First-principles data

[GLLB-SC] CsO₂Cl [Cmcm, no. 63], (100) in-plane biaxial strain of +3% (remark: doubtful: the differences between the cells may be largely numerical noise or rounding): electron effective mass m* = 1.20 m₀
[LDA] AgZnGaS₃ [Cm, no. 8], (001) in-plane biaxial strain of -2%: electron effective mass m* = 0.13 m₀
[r2SCAN] TiRh [P4/mmm, no. 123], uniaxial strain ∥ [001]: +1.5%: average lateral strain = -0.542 %
[PBEsol] Ag₈In₂SnPbSb₄ [Cmmm, no. 65]: formation energy from the elements = 0.14 eV/atom
[PBEsol] Rh₃Ni₂Cu [P3m1, no. 156]: formation energy from the elements = 0.09 eV/atom
[MS-B86bl] Ta₂Co₂Al [P4/mbm, no. 127], (001) in-plane biaxial strain of +3%: direction-averaged in-plane stress σip (positive for tension) = 7.225 GPa
[BEEF-vdW] CaLaPd₂As₂ [P3̄m1, no. 164], (0001) in-plane biaxial strain of -2.25%: density of states N(E) averaged over approximately EF ± 0.2 eV = 0.236 states/eV per atom
[r²SCAN+D3(BJ)] C₉H₈BrNS [P1̄, no. 2] (remark: doubtful: the cell's symmetry or starting geometry may have kept it from a lower structure): volume per atom = 11.5 Å³ per atom